Simulation summary

Within r2SCAN, La₂Co₂Cu in #71 is found to have a highest spin moment in any atom-centred sphere of 1.54 μB.
Mn₅Co in #65 was studied in r2SCAN, where its highest spin moment in any atom-centred sphere equals 3.62 μB.
Within r²SCAN+U, Ca2TiVO6 in P21/m is found to have a highest spin moment in any atom-centred sphere of 0.76 μB, a mean spin-splitting energy over the uppermost 1 eV of the occupied bands of 0.004 eV, a mean spin splitting ⟨ΔE_s⟩ of the empty bands (lowest 1 eV) of 0.005 eV and an energy by which the best altermagnetic configuration is favored over the best non-altermagnetic one of -0.1 meV per magnetic atom.
WCo₂Rh in #40 was studied in r2SCAN, where its highest spin moment in any atom-centred sphere equals 1.41 μB and its energy by which the best altermagnetic configuration is favored over the best non-altermagnetic one equals -60 meV per magnetic atom.
Within r2SCAN, CaMnOSe in #62 is found to have a highest spin moment in any atom-centred sphere of 3.73 μB and an energy by which the best altermagnetic configuration is favored over the best non-altermagnetic one of -43 meV per magnetic atom.
Within r2SCAN, MgV2Pd9 in P4/mmm is found to have a highest spin moment in any atom-centred sphere of 1.64 μB.
Ce₂Zn₆Ge₃ in #189 was studied in r2SCAN, where its highest spin moment in any atom-centred sphere equals 1.01 μB and its energy by which the best altermagnetic configuration is favored over the best non-altermagnetic one equals -99 meV per magnetic atom.
FeVTe3 in P21/m was studied in r²SCAN+rVV10, where its highest spin moment in any atom-centred sphere equals 3.04 μB.